First-principles data

Compound; Symmetry; System; expt.; Theory; Remark; E_f [eV per atom]
Zn4Te3Se; P-43m; -; -; LDA; -; -0.4
InBN2; R3m; -; -; PET-OMat-S (machine-learned potential); -; 0.1
Li2SbBiO6; R3; -; -; RPBE; doubtful: it includes the strain energy of another functional's geometry; -1.2
Ta2O5; Pmmn; -; Ta2O5 (β, orthorhombic): formation enthalpy = -2047.3 kJ/mol; LAK; doubtful: it includes the strain energy of another functional's geometry; -3.2
Hf3Ti4N7; R-3m; -; -; PBE; -; -1.7
Ti7PdSi8; Pm; -; -; r2SCAN; doubtful: it includes the strain energy of another functional's geometry; -0.7
Li2TiTa; Pmm2; -; -; PBE; -; 0.3
Nb2TiWO8; Cm; -; -; PBEsol; -; -2.5
Sr2CaO3; P-3m1; -; -; PBE; -; -2.8
Co2Pd3Si10; I4/mmm; -; -; r2SCAN; -; -0.3
V6PN2; P-31m; P-31m chemical order, 33% hetero-pairs; -; PBE; -; -0.7
Li4HgGeO4; C2/m; -; -; PBE; -; -1.3
Mg2LaTaO6; C2/m; -; -; revPBE; doubtful: it includes the strain energy of another functional's geometry; -2.7
MnNiTe2; R-3m; -; -; MACE-MPA-0 (machine-learned potential); -; -0.1
Y4Sb2Te3; P-43m; -; -; LDA; -; -0.7
PbSiGe2; R3m; -; -; SCAN; doubtful: it includes the strain energy of another functional's geometry; 0.2